Calculated properties

Within r2SCAN+rVV10 with HSE06 band edges, I-42d CdSnAs2(110) on Pn-3m Cu2O(110) is found to have a valence band lineup (film measured from the substrate) of 0.818 eV and a conduction band lineup (film measured from the substrate) of -0.943 eV.
Ge/Si0.6875Ge0.3125 on Si0.03125Ge0.96875(001) was studied in HSE06+SOC, where its conduction band lineup (second layer measured from the first layer) equals -0.513 eV, its valence band lineup (first layer measured from the second layer) equals 0.387 eV, its calculated bandgap of the first layer equals 0.714 eV and its calculated bandgap of the second layer equals 0.589 eV.